Calculated properties

Ta5VW2 intermetallic in I4/mmm, No. 139 | DFT (r2SCAN) | mean Bader charge (Ta) 0.23 e | mean Bader charge (V) 0.47 e | mean Bader charge (W) -0.81 e
BiMn2PtO8 in Cmmm | r²SCAN+U | mean Bader charge (Bi) 2.58 e | mean Bader charge (Mn) 1.97 e | mean Bader charge (Pt) 1.75 e | mean Bader charge (O) -1.03 e
FeNi2 intermetallic in Cmcm, No. 63 | DFT (r2SCAN) | mean Bader charge (Fe) 0.43 e | mean Bader charge (Ni) -0.21 e
CeK2Sb2S6 in C2/m, No. 12 | r²SCAN+rVV10 | mean Bader charge (K) 0.82 e | mean Bader charge (Ce) 1.94 e | mean Bader charge (Sb) 1.32 e | mean Bader charge (S) -1.04 e
LaGa2Al in C2/m | DFT (r2SCAN) | mean Bader charge (La) 1.40 e | mean Bader charge (Ga) -1.18 e | mean Bader charge (Al) 0.97 e
MgNi5As3 (magnesium nickel arsenide) in Cmcm, No. 63 | DFT (r2SCAN) | mean Bader charge (Mg) 1.64 e | mean Bader charge (Ni) -0.01 e | mean Bader charge (As) -0.53 e
RbMgFe2Br8 (rubidium magnesium iron bromide) in P1, No. 1 | r²SCAN+U+rVV10 | mean Bader charge (Rb) 0.88 e | mean Bader charge (Mg) 1.71 e | mean Bader charge (Fe) 1.31 e | mean Bader charge (Br) -0.65 e
Ca3Cu2V3O12 in I41/acd | r²SCAN+U | mean Bader charge (Ca) 1.63 e | mean Bader charge (Cu) 1.11 e | mean Bader charge (V) 2.25 e | mean Bader charge (O) -1.15 e
Ti3Cu2Au2 in I4/mmm | DFT (r2SCAN) | mean Bader charge (Ti) 1.10 e | mean Bader charge (Cu) -0.41 e | mean Bader charge (Au) -1.21 e
La3MgCo intermetallic in Pm-3m, No. 221 | DFT (r2SCAN) | mean Bader charge (La) 0.81 e | mean Bader charge (Mg) -1.06 e | mean Bader charge (Co) -1.38 e
TlCrBr4 (thallium chromium bromide) in C2/c, No. 15 | r²SCAN+U+rVV10 | mean Bader charge (Tl) 0.71 e | mean Bader charge (Cr) 1.49 e | mean Bader charge (Br) -0.55 e
Nb5Rh6Ga intermetallic in Immm, No. 71 | DFT (r2SCAN) | mean Bader charge (Nb) 1.11 e | mean Bader charge (Rh) -1.00 e | mean Bader charge (Ga) 0.40 e
ScPdAg2 intermetallic in F-43m, No. 216 | DFT (r2SCAN) | mean Bader charge (Sc) 1.65 e | mean Bader charge (Pd) -0.89 e | mean Bader charge (Ag) -0.38 e
Ca2CuAu3Ga4 intermetallic in P-4m2, No. 115 | DFT (r2SCAN) | mean Bader charge (Ca) 1.45 e | mean Bader charge (Cu) -0.25 e | mean Bader charge (Au) -1.24 e | mean Bader charge (Ga) 0.26 e
Y3RuAu2 intermetallic in P4/mmm, No. 123 | DFT (r2SCAN) | mean Bader charge (Y) 1.65 e | mean Bader charge (Ru) -1.76 e | mean Bader charge (Au) -1.60 e
Pd3NiTiZr2As4 in Pm, No. 6 | DFT (r2SCAN) | mean Bader charge (Zr) 1.69 e | mean Bader charge (Ti) 1.43 e | mean Bader charge (Ni) -0.13 e | mean Bader charge (Pd) -0.43 e | mean Bader charge (As) -0.85 e
La4NiGa intermetallic in P21/m, No. 11 | DFT (r2SCAN) | mean Bader charge (La) 0.87 e | mean Bader charge (Ni) -1.72 e | mean Bader charge (Ga) -1.76 e
Zr4SiN2 in Cmcm | DFT (r2SCAN) | mean Bader charge (Zr) 1.46 e | mean Bader charge (Si) -1.94 e | mean Bader charge (N) -1.95 e
GaZr4PN2 in P-6m2, No. 187 | DFT (r2SCAN) | mean Bader charge (Zr) 1.67 e | mean Bader charge (Ga) -1.16 e | mean Bader charge (P) -1.61 e | mean Bader charge (N) -1.97 e
Ti8Mo2Fe intermetallic in C2/m, No. 12 | DFT (r2SCAN) | mean Bader charge (Ti) 0.82 e | mean Bader charge (Mo) -2.10 e | mean Bader charge (Fe) -2.36 e
K3BSe3 in C2/c, No. 15 | r²SCAN+rVV10 | mean Bader charge (K) 0.80 e | mean Bader charge (B) 0.79 e | mean Bader charge (Se) -1.07 e
UNi4Zn in F-43m | DFT (r2SCAN) | mean Bader charge (U) 1.34 e | mean Bader charge (Ni) -0.37 e | mean Bader charge (Zn) 0.13 e
La5Co2Au2 intermetallic in P-1, No. 2 | DFT (r2SCAN) | mean Bader charge (La) 1.17 e | mean Bader charge (Co) -1.36 e | mean Bader charge (Au) -1.56 e
Ca3Pt2Ag intermetallic in Cmmm, No. 65 | DFT (r2SCAN) | mean Bader charge (Ca) 1.36 e | mean Bader charge (Pt) -1.59 e | mean Bader charge (Ag) -0.89 e